At the DFT (PBEsol) level, LiBaScP2 (I-4m2) shows a m_e* of 0.35 m0.
According to vdW-DF2, Ba3Lu2S6 (I4/mmm, no. 139) has an E_f of -2.49 eV per atom.
At the PET-OMAD-S (machine-learned potential) level, B2 RuAl (Pm-3m) (-2.4% uniaxial strain along [001]) shows an elastic strain energy of 4.762 meV/atom and a tension-positive uniaxial stress of -4.967 GPa.
According to MS-PBEl, InGa5As6 (R3) has an E_f of -0.31 eV per atom.
At the rev-vdW-DF2 level, Ba2ZnCu (P4/mmm, no. 123) (fixed Ba2AuCu cell) (remark: doubtful) shows an average band velocity magnitude at E_F of 3.628 10⁵ m/s.
At the DFT (PBEsol) level, CaPtGe (Imm2) (at 3 GPa) shows a density of states within about 0.2 eV of the Fermi energy of 0.359 states/eV per atom.
At the r2SCAN+D3(BJ) level, BiSb3Se6 (Pm, no. 6) shows a frequency of the lowest Γ-point optical mode (negative values denote imaginary frequencies) of 42.26 1/cm.
According to DFT (PBEsol), KNaAg2Te2 (P-3m1) (remark: without LO-TO splitting) has a highest Γ-point phonon frequency of 168 1/cm.
According to r2SCAN+SOC, MgRh2In (Fm-3m, no. 225) has an atomic volume of 15.6 Å³ per atom.
At the r2SCAN meta-GGA level, Ga3AlN2Sb2 (Cmm2) shows a mass density of 5.681 g/cc, an avg. NN distance r_NN of 2.140 Å, a unit cell dimension a of 6.573 Å, a unit-cell parameter b of 8.002 Å, a c of 5.643 Å and an average distance from the Sb site to its 4 nearest neighbors of 2.681 Å.
At the HSE06 hybrid DFT level, Cu2SiSe3 (Cmc21, no. 36) shows a unit cell dimension a of 11.65 Å, a unit-cell parameter b of 6.777 Å, a c of 6.410 Å, a mass density of 5.148 g/cc, an avg. NN distance r_NN of 2.317 Å and a mean nearest-neighbour (NN) distance of copper for a coordination number of 4 of 2.439 Å. As measured, Cu2SiSe3 (β, monoclinic, Cc) has a density of 5.237 g/cm³ (X-ray density).
At the r2SCAN meta-GGA level, CuInSnSe4 (I-4, no. 82) shows a mass density of 5.372 g/cc, an avg. NN distance r_NN of 2.471 Å, a unit cell dimension a of 5.778 Å, a c of 11.35 Å and an average distance from the In site to its 4 nearest neighbors of 2.615 Å. In experiments on CuInSnSe4 (tetragonal), the density is 5.7 g/cm³ (experimental).